DFT results

| Crystal | Space group | Method | DOS near EF (about ±0.4 eV) [states/eV per atom] | Maximum local spin moment [μB] |
|---|---|---|---|---|
| LaMn2Al5 | I4/mmm | r2SCAN | 0.450 | 3.435 |